Simulation summary

Compound; Case; Functional; Remark; Minimum bond distance r_min(Ga–O) [Å]; Longest Ga–O bond length [Å]; Ga(surface)-F(adsorbate) bond distance [Å]
bare β-Ga2O3(010); "surface Ga atom (bonded to 3 O, and to F of the adsorbate; 0.1 Å below the adsorbate-free surface's top heavy atom; one of 3 alike) beside intact adsorbed MoF6, coverage 0.73 per nm²"; r²SCAN+rVV10; "the surface is metastable, as it has a lower form; partly dissociated, with a bond stretched by over 18%; at best metastable, as a reacted form is lower; a bond of the surface opens"; 1.75; 1.90; 1.86